Calculated properties

compound & method & remark & result \\
\hline
one Fe adatom at the triangular-microfaceted B step of the Ti(0001) surface & transition-state theory on r²SCAN+rVV10 with PBEsol's prefactor & this method missed its lab check on barriers; the adatom is metastable, as it's lower once it enters or rearranges the surface; functionals disagree on its spin & step-down hop rate per path at 25 °C 3.9e-11 s⁻¹; step-down hop rate per path at 100 °C 1.5e-06 s⁻¹; step-down hop rate per path at 250 °C 0.26 s⁻¹; step-down hop rate per path at 400 °C 200 s⁻¹ \\
lone aluminum adatom at a B step on Al(111) whose edge has tungsten in every second site & transition-state theory on PBEsol with r²SCAN+rVV10's prefactor & the same calculation in r2SCAN+rVV10 missed its lab check on barriers; the added element's arrangement is assumed; only a scale, as the barrier is under 3 kT & step-down hop rate per path at 100 °C 1.9e+11 s⁻¹; step-down hop rate per path at 250 °C 4.1e+11 s⁻¹; step-down hop rate per path at 400 °C 6.2e+11 s⁻¹ \\
a single Rh adatom at an A step (with a square microfacet) of Au(111) & transition-state theory on r²SCAN+rVV10 & this method missed its lab check on barriers; the adatom is metastable, as it's lower once it enters or rearranges the surface & step-down hop rate per path at 25 °C 1500 s⁻¹; step-down hop rate per path at 100 °C 100000 s⁻¹; step-down hop rate per path at 250 °C 1.3e+07 s⁻¹; step-down hop rate per path at 400 °C 1.8e+08 s⁻¹ \\
single zirconium adatom at a close-packed step of Nb(110) & transition-state theory on RPBE with PBEsol's prefactor & the same calculation in r2SCAN+rVV10 missed its lab check on barriers; the slab's magnetism may be an artefact & step-down hop rate per path at 25 °C 2.7e-10 s⁻¹; step-down hop rate per path at 100 °C 6.7e-06 s⁻¹; step-down hop rate per path at 250 °C 0.70 s⁻¹; step-down hop rate per path at 400 °C 420 s⁻¹ \\